Computed values

an O vacancy in amorphous In-Ga-Zn oxide (In:Ga:Zn = 1:2:1), mean over samples
functional: HSE06 (relaxed in HSE06) + transition-state theory with r2SCAN prefactors
remark: a learned potential made the glass; not checked against measurements
log10 of the defect diffusivity in cm²/s, charge +2, 100 °C: -22.1
log10 of the defect diffusivity in cm²/s, charge +2, 200 °C: -17.7
log10 of the defect diffusivity in cm²/s, charge +2, 300 °C: -14.9
log10 of the defect diffusivity in cm²/s, charge +2, 400 °C: -12.9

O vacancy in amorphous In–Zn–O with a cation ratio In:Zn of 1:5, averaged over samples
functional: HSE06 + transition-state theory with r2SCAN prefactors
remark: a learned potential made the glass; not checked against measurements
log10 defect diffusivity (cm²/s), 100 °C, EF at conduction band minimum, trapping at q = 0: -18.3
log10 defect diffusivity (cm²/s), 200 °C, EF at conduction band minimum, trapping at q = 0: -14.7
log10 defect diffusivity (cm²/s), 300 °C, EF at conduction band minimum, trapping at q = 0: -12.3
log10 defect diffusivity (cm²/s), 400 °C, EF at conduction band minimum, trapping at q = 0: -10.6

O-vacancy defect in a-In-Ga-Zn-O of metal composition In:Ga:Zn = 1:3:2 (atomic), realization no. 2 of the 168-atom cell
functional: HSE06 + transition-state theory with r2SCAN prefactors
remark: a learned potential made the glass; not checked against measurements
log10 of the defect diffusivity in cm²/s, charge +2, 100 °C: -27.3
log10 of the defect diffusivity in cm²/s, charge +2, 200 °C: -21.7
log10 of the defect diffusivity in cm²/s, charge +2, 300 °C: -18.0
log10 of the defect diffusivity in cm²/s, charge +2, 400 °C: -15.5

O-vacancy defect in a-In-Ga-Zn-O of metal composition In:Ga:Zn = 3:1:2 (atomic), realization no. 5 of the 168-atom cell
functional: HISS + transition-state theory with r2SCAN prefactors
remark: a learned potential made the glass; not checked against measurements; the highest saddle's energy is only estimated
log10 of the defect diffusivity in cm²/s, charge +2, 100 °C: -18.1
log10 of the defect diffusivity in cm²/s, charge +2, 200 °C: -14.5
log10 of the defect diffusivity in cm²/s, charge +2, 300 °C: -12.1
log10 of the defect diffusivity in cm²/s, charge +2, 400 °C: -10.5